Simulation summary

compound, symmetry, functional, remark, magnetic moment [μB/atom]
La2NbO5, P2_1/c, r²SCAN, -, 0.00
Sr2AlGeRu2O10, P2/c, r²SCAN, -, 0.00
ordered W0.5Mo0.5Si2, P4/mmm, r²SCAN, -, 0.00
HfTa2O7, Cm, r2SCAN+rVV10, -, 0.00
ScMgGeP3, R3m, r2SCAN+rVV10, -, 0.00
Li5Fe3O8, C2, r2SCAN+U, the magnetic order is undecided, 0.19
PtSb2S4, P2_1/c, r2SCAN+rVV10, -, 0.00
ordered LaErIn1.5Al0.5, Fmm2, r²SCAN, 4f moments left out, 0.00
Ce2Co3Al, R-3m, r²SCAN, the magnetic order is undecided, 0.00
YCo4Si2, P4_2/mnm, r²SCAN, the magnetic order is undecided, 0.79
La3Fe4Sn13, Pm-3n, r²SCAN, -, 0.00
Ru3Au5, Pmn2_1, r²SCAN, -, 0.00